Simulation summary

When the reaction O-H* + Ru(tmm)(CO)3 → O-Ru(CO)3(tmm·H)* (Ru(tmm)(CO)3 = tricarbonyl(trimethylenemethane)ruthenium) at a full inhibitor layer of (dimethylamino)trimethylsilane (bound by SiMe3(NMe2) + H* → SiC3H9* + C2H7N; 2.8 per nm²) on wz-CoO(0001) with 5.7 bridging OH nm⁻², as a model of the native oxide on cobalt (lateral cell area: 1.40 nm²) is calculated with optB88-vdW//r²SCAN+rVV10 (remark: not checked against measurements; from a constrained structure, not a true saddle; this method nearly closes the oxide's gap), the TS energy relative to separated reactants is 4.30 eV, the activation energy from the adsorbed state is 4.81 eV and the change in transition-state energy due to the inhibitor (inhibited − uninhibited, most favorable site on each) is 4.14 eV. We ran transition-state theory on r²SCAN+rVV10 on the reaction [C8H17O3P]* + HfCl4 → Cl* + [C8H17O3P]HfCl3* at a full inhibitor layer of octylphosphonic acid (bound by OctPO3H2 + OH* → PC8H17O3* + H* + H2O; 5.0 per nm²) on amorphous HfO2 with 6.7 OH/nm² (cell footprint 1.19 nm², gas pressure set to 10 Pa) (remark: not checked against measurements; one patch of a glass that a learned potential made; the reference layer relaxed to a lower form; the top may be a constrained point on the way into the layer; with estimated vibrations) and found that its Arrhenius parameter E_a for the rate constant from the adsorbed state at 250 °C is 1.64 eV, its log10 A (s⁻¹), reaction from the adsorbed state, 250 °C is 11.4, its log10 of the first-order rate constant for reaction of the adsorbed species, in s⁻¹, at 250 °C is -4.4, its base-10 logarithm of the reverse rate coefficient in s⁻¹ at 250 °C is 4.8 and its log10 of the forward turnover frequency in s⁻¹ at 250 °C, neglecting the reverse reaction is -14.4. We ran transition-state theory on HSE06-D3(BJ)//r²SCAN+rVV10 on the reaction Co(C5H5)* + H2 → CoH* + CpH on Cu2O(100) with 5.6 bridging OH per nm² (a model of copper's native oxide), carrying the product of O-H* + CoCp2 → O-Co(C5H5)* + CpH (cell footprint 1.43 nm², gas pressure set to 10 Pa) (remark: not checked against measurements; its electronic state is in doubt; the precursor's own reaction is doubtful) and found that its −k_B d ln k_des/d(1/T) of the gaseous product at 250 °C is 0.89 eV and its log10 of the desorption rate constant of the gaseous product in s⁻¹ at 250 °C is 9.7. We ran r²SCAN+rVV10 on the reaction Hf(NMe2)4 → Hf(NMe2)3* + NMe2* (Hf(NMe2)4 = tetrakis(dimethylamido)hafnium) on hydroxylated hexagonal La2O3(0001) slab with a surface OH concentration of 10.0 nm⁻² (lateral cell area: 1.20 nm²) (remark: this method missed its lab check on barriers; a lower path may exist; the slab has a lower form; the surface has many forms, and lower ones may exist) and found that its TS energy relative to separated reactants is -0.71 eV. When the reaction Ru(CO)3(chd·H)* + H2 → Ru(CO)2(chd·H)(H2)* + CO on amorphous TiO2 with 4.1 OH per nm², carrying the product of O-H* + Ru(chd)(CO)3 → O-Ru(CO)3(chd·H)* (1.46 nm² cell) is calculated with ωB97M-V//r²SCAN+rVV10 (remark: not checked against measurements; one patch of a glass that a learned potential made), the final-state energy with products adsorbed, relative to reactants at infinite separation is 0.56 eV, the reaction energy from the separated reactants to the separated products is 0.73 eV and the energy required to desorb the gaseous product is 0.17 eV. When tricarbonyl(trimethylenemethane)ruthenium adsorbed on a full inhibitor layer of (dimethylamino)trimethylsilane (bound by SiMe3(NMe2) → SiC5H14N* + ½ H2; 1.9 per nm²) on bare Cu(110) surface (lateral cell area: 1.08 nm²) is calculated with r²SCAN+rVV10 (remark: not checked against measurements), the molecular ΔE_ads (negative for binding) is -0.64 eV. We ran r²SCAN+rVV10 on the reaction Ru(cymene)(chd·H)* + H2 → RuH(cymene)(chd·H)* + H* (with that H on an atom that held the fragment) on amorphous SiO2 with 4.1 OH per nm², carrying the product of O-H* + Ru(cymene)(chd) → O-Ru(cymene)(chd·H)* (1.45 nm² cell) (remark: not checked against measurements; a lower path may exist; one patch of a glass that a learned potential made; the precursor's own reaction is doubtful; the slab has a lower form) and found that its activation energy from the adsorbed state is 1.11 eV and its TS energy relative to separated reactants is 0.97 eV. When (cyclopentadienyl)tris(dimethylamido)zirconium adsorbed on a full inhibitor layer of aniline (bound by aniline → C6H6N* + ½ H2; 4.5 per nm²) on bare TiN(100) slab (lateral cell area: 1.78 nm²) is calculated with optB88-vdW//r²SCAN+rVV10 (remark: not checked against measurements; its electronic state is in doubt), the molecular ΔE_ads (negative for binding) is -0.79 eV. When MoCl5 adsorbed on a full inhibitor layer of aniline (bound by aniline + OH* → C6H6N* + H2O; 3.8 per nm²) on disordered RuO2 on Ru(0001) with an OH density of 3.8 nm⁻² (ruthenium native-oxide model) (cell footprint 1.57 nm², gas pressure set to 10 Pa) is calculated with transition-state theory on rev-vdW-DF2//r²SCAN+rVV10 (remark: not checked against measurements; its electronic state is in doubt; one patch of a glass that a learned potential made; the adsorbed precursor is ionized, so this holds only at about one per cell; with estimated vibrations), the log10(θ) at adsorption-desorption equilibrium for the intact molecule, 400 °C, reactions ignored is -7.2. We ran transition-state theory on r²SCAN+rVV10 on the reaction Si-H* + HfCl4 → Si-HfCl3* + HCl on NH2/H-terminated Si(100)-(2×1) (one of each per dimer, all NH2 on the same side of the dimer row) (cell footprint 1.18 nm², gas pressure set to 10 Pa) (remark: this method missed its lab check on sticking probabilities; with estimated vibrations) and found that its log10 A (s⁻¹), reaction from the adsorbed state, 250 °C is 14.5 and its log10 of the first-order rate constant for reaction of the adsorbed species, in s⁻¹, at 250 °C is -7.0. When (1,3-cyclohexadiene)(p-cymene)ruthenium adsorbed on amorphous Ta2O5 with 4.7 OH/nm² (lateral cell area: 1.27 nm²) is calculated with transition-state theory on optB88-vdW//r²SCAN+rVV10 (remark: not checked against measurements; one patch of a glass that a learned potential made; the slab has a lower form), the k_B T² d ln k_des/dT for molecular desorption at 250 °C is 1.51 eV, the log10 of the rate coefficient for molecular desorption in s⁻¹ at 150 °C is 1.1, the log10 of the rate coefficient for molecular desorption in s⁻¹ at 250 °C is 4.6, the log10 of the rate coefficient for molecular desorption in s⁻¹ at 350 °C is 6.9 and the log10 of the rate coefficient for molecular desorption in s⁻¹ at 450 °C is 8.5. We ran transition-state theory on ωB97M-V//r²SCAN+rVV10 on the reaction O-H* + Ru(EtCp)(NC4H4) → O-Ru(NC4H4)* + EtCpH (Ru(EtCp)(NC4H4) = (ethylcyclopentadienyl)(pyrrolyl)ruthenium) on monoclinic ZrO2(-111), hydroxylated (4.5 bridging OH per nm²) (cell footprint 1.33 nm², gas pressure set to 10 Pa) (remark: r2SCAN+rVV10 missed its lab check on sticking probabilities; a higher saddle may lie on the way) and found that its log10 of the first-order rate constant for reaction of the adsorbed species, in s⁻¹, at 250 °C is -10.7. We ran transition-state theory on optB88-vdW//r²SCAN+rVV10 on the reaction [C6H6N]* + MoCl5 → Cl* + [C6H6N]MoCl4 at a full inhibitor layer of aniline (bound by aniline + OH* → C6H6N* + H2O; 4.9 per nm²), less one molecule per cell, on hydroxylated wurtzite ZnO(0001), with 5.6 bridging OH per nm² (1.44 nm² cell, gas at 10 Pa) (remark: not checked against measurements; from a constrained structure, not a true saddle; the polar slab has an unscreened field; the reference layer relaxed to a lower form; with estimated vibrations) and found that its log10 of the reaction probability per impingement at T = 400 °C is -10.2. We ran r²SCAN+rVV10 on the reaction aniline → NHPh* + H* (by N-H scission) on Ge(100)-(2×1):H with one H per dimer atom (lateral cell area: 1.28 nm²) (remark: this method missed its lab check on barriers) and found that its activation energy from the adsorbed state is 1.09 eV and its TS energy relative to separated reactants is 0.70 eV. When MoO2Cl2 adsorbed on a full inhibitor layer of aniline (bound by aniline → C6H6N* + ½ H2; 2.7 per nm²) on bare W(110) surface (cell footprint 1.48 nm², gas pressure set to 10 Pa) is calculated with transition-state theory on optB88-vdW//r²SCAN+rVV10 (remark: not checked against measurements; with estimated vibrations), the log10(θ) at adsorption-desorption equilibrium for the intact molecule, 400 °C, reactions ignored is 0.0. When the reaction Ru(tmm)(CO)3 → Ru(tmm)(CO)3* (between the inhibitors; Ru(tmm)(CO)3 = tricarbonyl(trimethylenemethane)ruthenium) at a full inhibitor layer of (dimethylamino)dimethyl(octyl)silane (bound by SiMe2(nOct)(NMe2) → SiC12H28N* + ½ H2; 1.9 per nm²), less one molecule per cell, on bare Ru(0001) surface (cell footprint 1.57 nm², gas pressure set to 10 Pa) is calculated with transition-state theory on optB88-vdW//r²SCAN+rVV10 (remark: not checked against measurements; from a constrained structure, not a true saddle; the reference layer relaxed to a lower form; the top may be a constrained point on the way into the layer; with estimated vibrations), the log10 of the first-order rate constant for reaction of the adsorbed species, in s⁻¹, at 250 °C is 8.8. When the reaction Si3H8 → SiH(SiH3)2* + H* (with one of the surface's OH pulled off it and onto the Si in the product's settled form, so that the unit has no bond to the surface) on amorphous Al2O3 with 7.2 OH/nm² (lateral cell area: 1.11 nm²) is calculated with ωB97M-V//r²SCAN+rVV10 (remark: not checked against measurements; a product has no bond to the surface, and might desorb; one patch of a glass that a learned potential made; the slab has a lower form), the ΔE, separated reactants → adsorbed products, annealed surface is -0.29 eV. We ran transition-state theory on optB88-vdW//r²SCAN+rVV10 (no better than guessing on published processes) on the initial uptake of MoF6 with no inhibitor on θ-TaN(0001), with a full layer of NH in the places of the next N versus amorphous Si3N4 with 4.3 NH2 and 4.3 NH per nm² (precursor partial pressure 10 Pa) (remark: r2SCAN+rVV10 missed its lab check on sticking probabilities; first steps on ideal surfaces, not a film's selectivity; one patch of a glass that a learned potential made; the slab has a lower form; this approach missed its lab check on selectivity; uptake on NH-covered TaN may be too high) and found that its lg of the NH-covered TaN/Si3N4 uptake rate ratio at 400 °C is -3.8. We ran transition-state theory on r²SCAN+rVV10 on the reaction [C4H9S]* + MoCl5 → Cl* + [C4H9S]MoCl4 at a full inhibitor layer of butanethiol (bound by BuSH → C4H9S* + ½ H2; 6.5 per nm²) on bare NiAl(110) (0.92 nm² cell, gas at 10 Pa) (remark: not checked against measurements; an inhibitor lifts off the surface, over an unknown barrier; from a constrained structure, not a true saddle; includes a rearrangement of the surface; the top is only an upper limit; the top may be a constrained point on the way into the layer; with estimated vibrations) and found that its log10 of the reaction probability per impingement at T = 400 °C is -13.9. When the reaction O-H* + MoO2Cl2 → O-MoO2Cl* + HCl at a full inhibitor layer of (dimethylamino)trimethylsilane (bound by SiMe3(NMe2) + H* → SiC3H9* + C2H7N; 2.3 per nm²) on rutile SnO2(110), hydroxylated (terminal OH: 4.7 nm⁻², bridging OH: 4.7 nm⁻²) (cell footprint 1.29 nm², gas pressure set to 10 Pa) is calculated with transition-state theory on rev-vdW-DF2//r²SCAN+rVV10 (remark: not checked against measurements; from a constrained structure, not a true saddle; sensitive to the slab's thickness; the products lie above the transition state; with estimated vibrations), the Arrhenius parameter E_a for the rate constant from the adsorbed state at 400 °C is 0.75 eV, the log10 of the first-order rate constant for reaction of the adsorbed species, in s⁻¹, at 400 °C is 6.8 and the log10 of the reaction probability per impingement at T = 400 °C is -10.1. When the reaction Mo(cht)(CO)2* + H2 → Mo(cht)(CO)(H2)* + CO on amorphous MoO3 with 4.1 OH per nm² (a model of molybdenum's native oxide), carrying the product of Mo(cht)(CO)3 → Mo(cht)(CO)2* + CO (1.46 nm² cell) is calculated with r²SCAN+rVV10 (remark: not checked against measurements; one patch of a glass that a learned potential made; the precursor's own reaction is doubtful), the reaction energy from the separated reactants to the separated products is 0.98 eV.